Simulation summary

At the TPSSh level, tetragonal InAl₂NP₂ (space group No. 119) (-4.5% uniaxial strain along [001]) shows a computed band gap of 1.3 eV.

At the rSCAN level, Zr3S4Se2 (space group P3m1) shows a computed band gap of 0.9 eV.

According to DFT-PBEsol, cubic Sr₂AlNbO₆ (space group No. 225) (-1% biaxial strain in the (001) plane) has a computed band gap of 3.0 eV.

At the DFT-HSE06 level, orthorhombic Ru₅Ga (space group No. 65) shows a computed band gap of 0.0 eV.

At the DFT-HSE06 level, cubic Zr₂MoAu (space group No. 225) (+2% biaxial strain in the (001) plane) shows a computed band gap of 0.0 eV.

At the GW (G0W0 from r2SCAN) level, two-layer pseudowollastonite (CaSiO3) (space group C2/c) (+2% biaxial strain in the (001) plane) shows a computed band gap of 7.4 eV.

According to DFT-PBEsol, tetragonal TiNbWAl (space group No. 99) has a computed band gap of 0.0 eV.

At the DFT-HSE06 level, monoclinic LuTaS₄ (space group No. 15) shows a computed band gap of 1.1 eV.

At the DFT-HSE06 level, Mg3Cd2Se5 (space group R-3m) shows a computed band gap of 1.6 eV.

At the r2SCAN0 level, triclinic BaBSe₃ (space group No. 1) shows a computed band gap of 2.9 eV.

At the v2-sregTM level, rhombohedral NaAgF₆ (space group No. 148) (+2% uniaxial strain along [1-100]) shows a computed band gap of 1.8 eV.

According to DFT-r2SCAN, CaRhF6 (space group R-3) has a computed band gap of 0.4 eV.

According to HISS, tetragonal ordered Hf₀.₅Zr₁.₅Au (space group No. 99) has a computed band gap of 0.0 eV.

At the HISS level, MgHf2N (space group C2/m) shows a computed band gap of 0.0 eV.

According to r2SCAN+rVV10, tetragonal WCo₃Al₂ (space group No. 123) (-0.75% biaxial strain in the (001) plane) has a computed band gap of 0.0 eV.

According to WC, tetragonal LiBaTlSb₂ (space group No. 119) has a computed band gap of 0.0 eV.

At the HSE06+D3(BJ) level, monoclinic ZrPtSSe₃ (space group No. 6) (on the lattice of TiPtSSe3) shows a computed band gap of 0.2 eV.

At the MS1 level, orthorhombic Sc₂Ni₂Ge (space group No. 71) (+2% biaxial strain in the (010) plane) shows a computed band gap of 0.0 eV.

At the DFT-HSE06 level, AlPdAu6 (space group I4/mmm) shows a computed band gap of 0.0 eV.

According to DFT-HSE06, tetragonal Mg₂LaZn₂ (space group No. 139) (-2% biaxial strain in the (110) plane) has a computed band gap of 0.0 eV.

According to DFT-r2SCAN, ZrTiZn (space group I4mm) (on the lattice of ZrTiAg) has a computed band gap of 0.0 eV.

At the r2SCAN+rVV10 level, Pb3SnO6 (space group R-3) (-1% uniaxial strain along [11-20]) shows a computed band gap of 1.2 eV.

At the PBEsol+SOC level, rhombohedral CoZnSn₂O₆ (space group No. 146) shows a computed band gap of 0.0 eV.

According to DFT-HSE06, Al2O3 (space group Pbcn) has a computed band gap of 7.5 eV. In experiments on Al2O3 (phase not stated), the band gap is 8.7 eV (approximate value).